First-principles data

vdW-DF-cx predicts that ZrMoCN (P3m1) (+3.38% shear strain between [11-20] and [1-100]) has a D(E) averaged from about 0.2 eV below to about 0.2 eV above E_F of 0.701 states/eV per atom, an average band velocity magnitude at E_F of 3.188 10⁵ m/s, an energy relative to the unstrained structure of 6.163 meV/atom and a tangential stress of 5.016 GPa.

DFT (LDA) predicts that tetragonal CsCuVN2 (#115) has a D(E) averaged from about 0.2 eV below to about 0.2 eV above E_F of 0.472 states/eV per atom, a maximum local spin moment of 0.001 Bohr magnetons and a spin polarization near E_F of -1.44 %.